Computed values

A substitutional P impurity at the O site (P_O) (site 3 of 4) in Ba2ZnO3 (C2/c) (on 1 of 12 sublattice sites) was studied in PBEsol, where its net spin magnetic moment per cell equals 1.003 μB and its maximum local spin moment equals 0.316 μB.

Within PBEsol+SOC, a substitutional Pt impurity at the Cd site (Pt_Cd) in hawleyite (CdS) (on 1 of 16 sublattice sites) (remark: doubtful: the moment doesn't fit the electron count, so bands are partly filled on this k-mesh) is found to have a net spin magnetic moment per cell of 1.872 μB, a maximum local spin moment of 0.821 μB and a magnitude of the largest atomic orbital magnetic moment of 0.535 μB.

Within optB86b-vdW, Te substituting for I in ZrVI6 (P-31m) (1 in 18) (remark: not the ground state) is found to have a net spin magnetic moment per cell of 8 μB and a maximum local spin moment of 2.414 μB.

A neutral Y monovacancy (V_Y) (site 1 of 2) in Y2H2ClI3 (P3m1) (32 atoms/cell) was studied in r2SCAN+D3(BJ)-ATM (remark: doubtful: the moment doesn't fit the electron count, so bands are partly filled on this k-mesh), where its net spin magnetic moment per cell equals 2.556 μB and its maximum local spin moment equals 0.245 μB.

A substitutional Sn impurity at the Ga site (Sn_Ga) in Ga2S2Se (I4_1md) (on 1 of 12 sublattice sites) was studied in PBEsol, where its net spin magnetic moment per cell equals 1 μB and its maximum local spin moment equals 0.208 μB.

A substitutional K impurity at the La site (K_La) (site 1 of 2) in cubic La2O3 (on 1 of 16 sublattice sites) was studied in r2SCAN+rVV10, where its net spin magnetic moment per cell equals 2 μB and its maximum local spin moment equals 0.153 μB.

Within TASK, a substitutional Sn impurity at the Sb site (Sn_Sb) (site 1 of 4) in Al8PAs3Sb4 (R3m) (8.33% Sn doping) (remark: doubtful) is found to have a net spin magnetic moment per cell of 0.392 μB and a maximum local spin moment of 0.059 μB.

A substitutional K impurity at the Zr site (K_Zr) in orthorhombic perovskite CaZrO3 (on 1 of 8 sublattice sites) was studied in r2SCAN, where its net spin magnetic moment per cell equals 3 μB and its maximum local spin moment equals 0.642 μB.

Within HSE06, a substitutional Fe impurity at the Co site (Fe_Co) in CoCuO3 (R-3) (on 1 of 8 sublattice sites) (remark: doubtful: the cells may be in different spin or electronic states, so their differences needn't come from the stated change) is found to have a net spin magnetic moment per cell of 17 μB.

A substitutional W impurity at the Si site (W_Si) in cubic CaSiO3 perovskite (on 1 of 8 sublattice sites) was studied in LDA, where its net spin magnetic moment per cell equals 1.999 μB.

Be on a lattice site (Be_B) (6-fold site) in alpha-rhombohedral B (2.08% Be doping) was studied in MS0, where its net spin magnetic moment per cell equals 0.999 μB and its maximum local spin moment equals 0.289 μB.

Within HSE06, Rh substituting for Sn in L12 Pd3Sn (Pm-3m) (1 in 8) (remark: doubtful) is found to have a net spin magnetic moment per cell of 0.000 μB and a maximum local spin moment of 0.018 μB.

A neutral F monovacancy (V_F) in CuF3 (P6_322) (24 atoms/cell) was studied in HSE06 (remark: doubtful: the cells may be in different spin or electronic states, so their differences needn't come from the stated change), where its net spin magnetic moment per cell equals 1 μB.

Within AK13, a substitutional S impurity at the Se site (S_Se) (next to 3 Cr and 1 Mn) in Mn2Cr3AlSe8 (R-3m) (on 1 of 16 sublattice sites) is found to have a net spin magnetic moment per cell of 38 μB and a maximum local spin moment of 4.450 μB.

Within PBEsol, a substitutional Na impurity at the Ca site (Na_Ca) in powellite (CaMoO4) (on 1 of 8 sublattice sites) (remark: doubtful: the moment doesn't fit the electron count, so bands are partly filled on this k-mesh) is found to have a net spin magnetic moment per cell of 0.528 μB and a maximum local spin moment of 0.022 μB.

Within r2SCAN, a substitutional Sn impurity at the Sb site (Sn_Sb) in In4PAsSb2 (P-4m2) (on 1 of 8 sublattice sites) (remark: doubtful) is found to have a net spin magnetic moment per cell of 0.259 μB and a maximum local spin moment of 0.060 μB.

Within DD-r2SCANH, a substitutional Cl impurity at the S site (Cl_S) (site 2 of 5) in MgCd4S5 (Cm) (on 1 of 15 sublattice sites) (remark: doubtful) is found to have a net spin magnetic moment per cell of 0.000 μB and a maximum local spin moment of 0.000 μB.

A neutral Ga-on-P antisite (Ga_P) in Ga3AlPAs3 (Pmm2) (32 atoms/cell) was studied in DSH (remark: doubtful), where its net spin magnetic moment per cell equals 0.250 μB and its maximum local spin moment equals 0.045 μB.

Within r2SCAN+rVV10, a substitutional Mo impurity at the Sb site (Mo_Sb) in double perovskite Ba2YSbO6 (on 1 of 4 sublattice sites) is found to have a net spin magnetic moment per cell of 1 μB and a maximum local spin moment of 0.610 μB.

A substitutional S impurity at the F site (S_F) in sellaite (MgF2) (-1% biaxial strain in the (001) plane, 1/16 doping) was studied in PBEsol, where its net spin magnetic moment per cell equals 1 μB and its maximum local spin moment equals 0.506 μB.

Within optB88-vdW, a neutral Ag vacancy in Ag2HgO4 (I41/a) (28-atom cell) is found to have a net spin magnetic moment per cell of 3.001 μB and a maximum local spin moment of 0.424 μB.

Within r2SCAN, a neutral O monovacancy (V_O) (site 6 of 6) in Ca4SmB3O10 (Cm) (36 atoms/cell) is found to have a net spin magnetic moment per cell of 10 μB and a maximum local spin moment of 4.988 μB.

A substitutional Cd impurity at the Bi site (Cd_Bi) in Bi2O2Se (I4/mmm) (on 1 of 10 sublattice sites) was studied in PBEsol (remark: doubtful), where its net spin magnetic moment per cell equals 0.997 μB.

A neutral As monovacancy (V_As) (site 4 of 6) in Al7PAs6 (R3m) (42 atoms/cell) was studied in PBEsol (remark: doubtful: the moment doesn't fit the electron count, so bands are partly filled on this k-mesh), where its net spin magnetic moment per cell equals 0.754 μB and its maximum local spin moment equals 0.060 μB.